Computed values

Formula; Symmetry; Case; Theory; Remark; Work function Φ [eV]
Mn-Ir-Al compound MnIr2Al4; -; (0001)-oriented film, around 13 Å in thickness, indices relative to the ordered structure's axes, outermost Al exchanged for Sn; PBEsol; -; 4.46
Lu-Zn compound LuZn2; Imma, No. 74; (110) slab, d_slab = 9.1 Å; PBEsol; -; 3.54
Y2PdGa; Fm-3m; (110) surface, 12.4 Å film; r2SCAN+D3(BJ)-ATM; -; 3.47
CaTaN2 (calcium tantalum nitride); R-3m, No. 166; (10-10) slab, d_slab = 9.1 Å; r²SCAN; -; 3.74
CaWF6 (calcium tungsten fluoride); Fm-3m, No. 225; (001) slab, d_slab = 12.6 Å; r²SCAN; -; 3.48
BaPdGe (barium palladium germanide); P2_13, No. 198; (110) slab, d_slab = 14.3 Å; r2SCAN+SOC; -; 2.29
Heusler TiPd2Al; Fm-3m; (110) surface, 10.9 Å film; HISS; -; 4.22
V-W-Mo compound V3W2Mo3; Immm, No. 71; (100) slab, d_slab = 7.7 Å; vdW-DF3-opt2; -; 4.31
Ca2Pd3Sb2 (calcium palladium antimonide); C2/m, No. 12; (100) slab, d_slab = 14.9 Å; PBEsol; -; 3.67
Co-Pt-Pd compound Co2PtPd; P4/nmm, No. 129; (100) slab, d_slab = 5.3 Å; r²SCAN; -; 4.94
Mg-Rh-In compound MgRh3In2; Cmmm, No. 65; (010) slab, d_slab = 13.4 Å; PBEsol; -; 4.47
Ti-Co-Pt-Ga compound TiCoPtGa; I-4m2, No. 119; (100) slab, d_slab = 3.9 Å; LDA; -; 4.41
InSSeZr (11-20) surface; R3m, No. 160; d_slab = 5.4 Å; LDA; doubtful; 4.23
PdTl2; I4/mcm; (101) surface, 6.5 Å film; HSEsol+SOC; -; 4.06
Fe-Co-Ni compound Fe2CoNi2; R-3m, No. 166; (10-11) slab, d_slab = 8.5 Å; r²SCAN; doubtful: the cells may differ in a second way, such as a distortion that only some of them made, so their differences needn't come from the stated change; 4.56
Ni3Sn; I4/mmm; (100) surface, 5.6 Å film; r²SCAN; -; 4.61
Ca-Pd-Ag compound Ca4PdAg; P4/mcc, No. 124; (110) slab, d_slab = 10.4 Å; PBEsol; -; 2.75
YIr2P2 (yttrium iridium phosphide); -; (100)-oriented film, around 8 Å in thickness, indices relative to the ordered structure's axes, outermost Ir exchanged for Pt; HSE06; -; 4.42
ZrNiGe; Pnma; (001) surface, 10.9 Å film; HISS; -; 3.37
TaPd3; Pmmn; (100) surface, 6.8 Å film; HSE06; -; 4.74
Ca-Sc-Cu-Ga compound CaScCu2Ga2; P-3m1, No. 164; (11-20) slab, d_slab = 6.4 Å; PBEsol; -; 4.06
Ag-Cu compound Ag3Cu; -; (110)-oriented film, roughly 8 Å in thickness, a {100} face of the cubic parent, outermost silver substituted with cadmium; r²SCAN; doubtful; 4.13
Hf-Mo-Ru compound Hf5MoRu4; P4/mmm, No. 123; (110) slab, d_slab = 9.1 Å; r2SCAN+D3(BJ)-ATM; -; 4.43
Pt-Al compound Pt2Al; -; (100)-oriented film, ≈11 Å thick, Pt → Ir substitution at the outermost Pt sites; PBEsol; -; 4.73